[r2SCAN+rVV10] Si0.5Ge0.5(100)-(2×1), with one Cl on each dimer atom, surface Cl atom (bonded to Ga of the adsorbate; 0.7 Å below the adsorbate-free surface's top heavy atom) beside reacted GaMe3 (split into C2H6ClGa (with Cl from the slab, on Cl) and CH3 (on Ge)), coverage 0.82 per nm² (remark: one random arrangement of the alloy; other products may be lower): Cl–Ga bond length to the adsorbate = 2.27 Å